Computed values

Ni6ZnAl8(10-10) slab (#148), Ni6ZnAl8 termination above Ni6ZnAl8; r2SCAN meta-GGA; work function: 4.76 eV
CuSb6O8(SO4)2 (#2); r²SCAN+rVV10; layer ionisation energy: 7.13 eV; layer electron affinity: 5.81 eV; layer thickness between outermost nuclei: 8.84 Å; layer spacing in the crystal: 9.15 Å; shortest contact between layers: 2.81 Å